At the r2SCAN+rVV10 level, a surface Mo atom (bonded to H and 10 Mo, and to C of the adsorbate; level with the adsorbate-free surface's top heavy atom) beside intact adsorbed butanal on bare Mo(110) (coverage 0.89 per nm²) shows a Mo–H bond length of 2.10 Å, a minimum Mo–Mo bond length of 2.60 Å, a longest Mo–Mo bond of 3.33 Å and a substrate–adsorbate bond distance d(Mo–C) of 2.26 Å.